{"formula": "β-SiC", "case": "Cu_C center, q = +2, S = 1/2, n_def = 1 × 10²⁰ cm⁻³, no scattering by free electrons or holes", "xc": "r2SCAN + T-matrix and Boltzmann transport", "remark": "this method missed its lab check on dopants that give free carriers; the defect's scattering is probably a little low; leaves out scattering by the defect's spin or reorientation; may not be converged in the phonon mesh; rough, as its electronic state depends on the k-points", "lattice thermal conductivity at 300 K with defect scattering from force-constant changes only [W/m·K]": 162}
{"formula": "wurtzite ZnO", "sg": "P63mc, hexagonal", "case": "N_O center, neutral defect, S = 1/2, concentration 1 × 10²⁰ cm⁻³, directionally averaged", "xc": "HSE06 (partly with r2SCAN force constants) + T-matrix and Boltzmann transport", "remark": "the same calculation in r2SCAN missed its lab check; leaves out scattering by the defect's spin or reorientation; the change in the bonds probably reaches beyond the atoms calculated", "lattice thermal conductivity κL at 300 K in the mass-only approximation for defect scattering [W/m·K]": 54.1, "lattice thermal conductivity at 300 K with defect scattering from force-constant changes only [W/m·K]": 36.7}
{"formula": "ZnInGaO4", "sg": "R3m", "case": "Pb on Ga's site, ordered model, charge +1, no free-carrier scattering, 1e20 defects/cm³, averaged over directions", "xc": "PBEsol (partly with r2SCAN force constants) + T-matrix and Boltzmann transport", "remark": "the same calculation in r2SCAN missed its lab check on dopants that give free carriers; the defect's scattering is probably a little low; the real, disordered material conducts heat much less well", "lattice contribution to thermal conductivity at 300 K including boundary scattering with Lb = 20 nm [W/m·K]": 4.58, "lattice contribution to thermal conductivity at 300 K including boundary scattering with Lb = 100 nm [W/m·K]": 7.39, "lattice contribution to thermal conductivity at 300 K including boundary scattering with Lb = 1000 nm [W/m·K]": 11.9}